Computed values

Crystal & Symmetry & Case & Method & Remark & Result \\
\hline
cassiterite (SnO2) & - & Ag_i & HSE06 hybrid DFT & - & shortest Ag–O bond length, q = +3 1.90 Å; shortest Ag–O bond length, q = +2 2.00 Å; shortest Ag–O bond length, q = +1 2.18 Å \\
beta-Ga2O3 & C2/m & Ag on Ga's site, on the 4i site with 6 O neighbours at a mean 2.00 Å & r2SCAN meta-GGA & this charge state isn't settled & shortest Ag–O bond length, q = -1 2.07 Å; Ag displacement from the ideal lattice site, charge state -1 0.04 Å; shortest Ag–O bond length, q = -2 2.21 Å; Ag displacement from the ideal lattice site, charge state -2 0.41 Å \\
MgO & Fm-3m, cubic & Ag_Mg & HSE06 hybrid DFT & this charge state isn't settled & shortest Ag–O bond length, q = -1 2.29 Å; Ag displacement from the ideal lattice site, charge state -1 0.00 Å \\
polar orthorhombic ZrO2 & - & Ag_Zr & DD-RSH-CAM & - & shortest Ag–O bond length, q = +1 1.98 Å; Ag displacement from the ideal lattice site, charge state +1 0.24 Å; shortest Ag–O bond length, q = 0 1.98 Å; Ag displacement from the ideal lattice site, charge state 0 0.24 Å; shortest Ag–O bond length, q = -1 2.12 Å; Ag displacement from the ideal lattice site, charge state -1 0.23 Å \\